compound; system; functional; remark; result
InGaZnO4 in the amorphous phase; "O atom (bonded to 2 In and 1 Zn; 3.61 Å from the defect) at interstitial H (charge +1; as a hydroxyl; nearest metals Ga at 2.3 Å, Zn at 2.6 Å, In at 2.8 Å, In at 2.9 Å and In at 3.0 Å)"; HSE06 on r²SCAN geometries; "such values missed their lab check; a learned potential made the glass; includes a lasting rearrangement of the glass"; ¹⁷O quadrupole coupling C_Q (eQV_zz/h) 4.28 MHz
amorphous InGaZnO_x (In/Ga/Zn molar ratio 1/3/2); "O atom (bonded to 3 Ga; 2.74 Å from the defect) at an O vacancy holding one H (charge -1; as H on metal; the missing O was bonded to 1 In and 3 Ga; nearest metals Ga at 1.8 Å, Ga at 2.2 Å, In at 2.2 Å, Ga at 2.4 Å and Ga at 3.0 Å)"; LAK on r²SCAN geometries; "such values missed their lab check; a learned potential made the glass; metals trap two of the electrons, and in HSE06 such forms are almost never as stable as charge +1; includes a lasting rearrangement of the glass"; ¹⁷O quadrupole coupling C_Q (eQV_zz/h) 5.68 MHz
amorphous InGaZnO_x (In/Ga/Zn molar ratio 1/1/2); "O atom (bonded to 2 Ga and 1 Zn; 3.57 Å from the defect) at an O vacancy (charge 0; the missing O was bonded to 1 In and 2 Ga; nearest metals Ga at 1.5 Å, Ga at 1.6 Å, In at 2.3 Å, Zn at 3.1 Å and Ga at 3.4 Å)"; HSE06 on r²SCAN geometries; "such values missed their lab check; a learned potential made the glass"; ¹⁷O quadrupole coupling C_Q (eQV_zz/h) 4.81 MHz
amorphous In-Ga-Zn oxide (In:Ga:Zn = 5:1:3); "O atom (bonded to 1 In, 1 Ga and 1 Zn; 3.04 Å from the defect) at an O vacancy holding one H (charge +1; as H on metal; the missing O was bonded to 2 In, 1 Ga and 1 Zn; nearest metals Ga at 2.0 Å, In at 2.3 Å, In at 2.5 Å, Zn at 2.5 Å and In at 3.4 Å)"; r²SCAN; "such values missed their lab check; a learned potential made the glass; the sign means little, as η is near 1"; "¹⁷O quadrupole coupling C_Q (eQV_zz/h) 5.67 MHz; asymmetry ηQ of the quadrupole coupling tensor 0.93"
a-In-Zn-O (cation ratio In:Zn = 1:1); "O atom (bonded to 3 In and 1 Zn; 3.86 Å from the defect) at interstitial H (charge -1; as a hydroxyl; nearest metals Zn at 2.5 Å, Zn at 2.5 Å, Zn at 2.6 Å, In at 2.6 Å and In at 2.6 Å)"; HSE06 on r²SCAN geometries; "such values missed their lab check; a learned potential made the glass; metals trap two of the electrons, and in HSE06 such forms are almost never as stable as charge +1"; ¹⁷O quadrupole coupling C_Q (eQV_zz/h) 2.45 MHz
a-In-Zn-O (cation ratio In:Zn = 1:5); "O atom (neighbours Zn at 1.96 Å (which has 4 O), Zn at 1.97 Å (4 O), Zn at 2.08 Å (4 O), Zn at 2.18 Å (3 O); 2.72 Å from the defect) at an O vacancy (charge 0; the missing O was bonded to 4 Zn; nearest metals Zn at 1.4 Å, Zn at 1.7 Å, Zn at 2.1 Å, Zn at 2.5 Å and Zn at 3.6 Å)"; HSE06 on r²SCAN geometries; "such values missed their lab check; a learned potential made the glass"; "¹⁷O quadrupole coupling C_Q (eQV_zz/h) -1.76 MHz; asymmetry ηQ of the quadrupole coupling tensor 0.75"
amorphous In-Ga-Zn oxide (In:Ga:Zn = 5:1:6); "O atom (bonded to 2 In and 2 Zn; 3.36 Å from the defect) at an O vacancy (charge +2; the missing O was bonded to 1 In and 3 Zn; nearest metals Zn at 1.8 Å, Zn at 2.4 Å, Zn at 2.5 Å, Zn at 2.9 Å and In at 3.2 Å)"; r²SCAN; "such values missed their lab check; a learned potential made the glass"; "¹⁷O quadrupole coupling C_Q (eQV_zz/h) 1.91 MHz; asymmetry ηQ of the quadrupole coupling tensor 0.81"
amorphous InGaZnO_x (In/Ga/Zn molar ratio 1/2/1); "O atom (bonded to 1 In, 1 Ga and 1 Zn; 2.98 Å from the defect) at an O vacancy (charge 0; the missing O was bonded to 2 Ga and 1 Zn; nearest metals Zn at 1.6 Å, Ga at 1.6 Å, Ga at 1.6 Å, Ga at 3.1 Å and Ga at 3.3 Å)"; HSE06 on r²SCAN geometries; "such values missed their lab check; a learned potential made the glass"; ¹⁷O quadrupole coupling C_Q (eQV_zz/h) 5.54 MHz
a-Ga-Zn-O (cation ratio Ga:Zn = 1:2); "O atom (bonded to 2 Ga and 1 Zn; 3.54 Å from the defect) at interstitial H (charge +1; as a hydroxyl; nearest metals Ga at 2.4 Å, Zn at 2.4 Å, Zn at 2.4 Å, Zn at 2.7 Å and Zn at 2.9 Å)"; LAK on r²SCAN geometries; "such values missed their lab check; a learned potential made the glass; includes a lasting rearrangement of the glass"; ¹⁷O quadrupole coupling C_Q (eQV_zz/h) 4.36 MHz
amorphous InGaZnO_x (In/Ga/Zn molar ratio 1/4/1); "O atom (bonded to 3 Ga; 2.84 Å from the defect) at an O vacancy (charge 0; the missing O was bonded to 1 In and 2 Ga; nearest metals Ga at 1.6 Å, Ga at 1.7 Å, In at 2.0 Å, Ga at 3.0 Å and Ga at 3.3 Å)"; r²SCAN; "such values missed their lab check; a learned potential made the glass"; "¹⁷O quadrupole coupling C_Q (eQV_zz/h) 4.96 MHz; asymmetry ηQ of the quadrupole coupling tensor 0.35"
amorphous In-Ga-Zn oxide (In:Ga:Zn = 4:2:3); "O atom (bonded to 2 In and 1 Ga; 2.46 Å from the defect) at an O vacancy (charge +2; the missing O was bonded to 1 In, 2 Ga and 1 Zn; nearest metals In at 2.2 Å, Ga at 2.2 Å, Ga at 2.4 Å, Zn at 3.1 Å and Ga at 3.2 Å)"; LAK on r²SCAN geometries; "such values missed their lab check; a learned potential made the glass; the structure isn't a minimum in HSE06"; ¹⁷O quadrupole coupling C_Q (eQV_zz/h) 5.27 MHz
a-In-Ga-O (cation ratio In:Ga = 1:1); "O atom (of a hydroxyl; neighbours In at 2.13 Å (which has 6 O), In at 2.16 Å (5 O), Ga at 2.28 Å (6 O); H at 0.985 Å; 0.99 Å from the defect) at interstitial H (charge +1; as a hydroxyl; nearest metals In at 2.6 Å, Ga at 2.8 Å, In at 2.8 Å, Ga at 3.0 Å and Ga at 3.0 Å)"; LAK on r²SCAN geometries; "such values missed their lab check; a learned potential made the glass"; "¹⁷O quadrupole coupling C_Q (eQV_zz/h) -5.79 MHz; asymmetry ηQ of the quadrupole coupling tensor 0.14"
a-In-Ga-O (cation ratio In:Ga = 3:1); "O atom (bonded to 2 In and 1 Ga; 3.44 Å from the defect) (the lower in coupling of 2 such) at an O vacancy (charge 0; the missing O was bonded to 1 In and 2 Ga; nearest metals Ga at 2.0 Å, In at 2.0 Å, Ga at 2.7 Å, Ga at 3.2 Å and In at 3.5 Å)"; HSE06 on r²SCAN geometries; "such values missed their lab check; a learned potential made the glass"; ¹⁷O quadrupole coupling C_Q (eQV_zz/h) 4.21 MHz
Ga2O3 in the amorphous phase; "O atom (bonded to 3 Ga; 3.67 Å from the defect) at an O vacancy (charge +2; the missing O was bonded to 3 Ga; nearest metals Ga at 2.0 Å, Ga at 2.1 Å, Ga at 2.7 Å, Ga at 3.0 Å and Ga at 3.0 Å)"; HSE06 on r²SCAN geometries; "such values missed their lab check; a learned potential made the glass"; ¹⁷O quadrupole coupling C_Q (eQV_zz/h) 3.02 MHz
amorphous InGaZnO_x (In/Ga/Zn molar ratio 10/1/1); O atom (bonded to 4 In at 2.12 to 2.38 Å), defect-free quenched configuration #1; LAK on r²SCAN geometries; "such values missed their lab check; a learned potential made the glass"; ¹⁷O quadrupole coupling C_Q (eQV_zz/h) 3.22 MHz
amorphous InGaZnO_x (In/Ga/Zn molar ratio 3/1/1); O atom (bonded to 2 In and 1 Ga at 1.86 to 2.19 Å), defect-free quenched configuration #2; r²SCAN; "such values missed their lab check; a learned potential made the glass"; "¹⁷O quadrupole coupling C_Q (eQV_zz/h) 4.79 MHz; asymmetry ηQ of the quadrupole coupling tensor 0.25"
a-In-Ga-O (cation ratio In:Ga = 1:2); "O atom (bonded to 1 In and 2 Ga; 3.18 Å from the defect) at an O vacancy (charge +2; the missing O was bonded to 4 Ga; nearest metals Ga at 2.1 Å, Ga at 2.1 Å, Ga at 2.1 Å, Ga at 2.2 Å and Ga at 3.3 Å)"; LAK on r²SCAN geometries; "such values missed their lab check; a learned potential made the glass"; ¹⁷O quadrupole coupling C_Q (eQV_zz/h) 5.44 MHz
amorphous InGaZnO_x (In/Ga/Zn molar ratio 2/1/1); O atom (bonded to 4 In at 2.13 to 2.29 Å), defect-free quenched configuration #3; HSE06 on r²SCAN geometries; "such values missed their lab check; a learned potential made the glass"; ¹⁷O quadrupole coupling C_Q (eQV_zz/h) -2.13 MHz
a-In-Zn-O (cation ratio In:Zn = 1:2); O atom (bonded to 4 Zn at 1.96 to 2.24 Å), defect-free quenched configuration #2; r²SCAN; "such values missed their lab check; a learned potential made the glass"; "¹⁷O quadrupole coupling C_Q (eQV_zz/h) -2.89 MHz; asymmetry ηQ of the quadrupole coupling tensor 0.82"
a-In-Ga-O (cation ratio In:Ga = 1:5); "O atom (bonded to 1 In and 2 Ga; 3.02 Å from the defect) at an O vacancy holding one H (charge -1; as H on metal; the missing O was bonded to 3 Ga; nearest metals Ga at 1.9 Å, Ga at 2.0 Å, Ga at 2.6 Å, Ga at 3.2 Å and Ga at 3.4 Å)"; r²SCAN; "such values missed their lab check; a learned potential made the glass; metals trap two of the electrons, and in HSE06 such forms are almost never as stable as charge +1"; "¹⁷O quadrupole coupling C_Q (eQV_zz/h) 5.45 MHz; asymmetry ηQ of the quadrupole coupling tensor 0.10"
amorphous InGaZnO_x (In/Ga/Zn molar ratio 1/3/6); "O atom (neighbours Zn at 1.85 Å (which has 3 O), Zn at 1.97 Å (5 O), In at 2.08 Å (4 O); 2.81 Å from the defect) at an O vacancy holding one H (charge +1; as H on metal; the missing O was bonded to 1 In, 1 Ga and 2 Zn; nearest metals Ga at 1.9 Å, Zn at 2.0 Å, Zn at 2.4 Å, In at 2.8 Å and Zn at 3.6 Å)"; HSE06 on r²SCAN geometries; "such values missed their lab check; a learned potential made the glass"; "¹⁷O quadrupole coupling C_Q (eQV_zz/h) 6.05 MHz; asymmetry ηQ of the quadrupole coupling tensor 0.30"
a-In-Zn-O (cation ratio In:Zn = 1:3); "O atom (bonded to 2 In and 2 Zn; 3.24 Å from the defect) at an O vacancy holding one H (charge +1; as H on metal; the missing O was bonded to 1 In and 3 Zn; nearest metals In at 1.9 Å, Zn at 2.0 Å, Zn at 2.0 Å, Zn at 2.3 Å and Zn at 3.4 Å)"; LAK on r²SCAN geometries; "such values missed their lab check; a learned potential made the glass; includes a lasting rearrangement of the glass"; ¹⁷O quadrupole coupling C_Q (eQV_zz/h) 2.84 MHz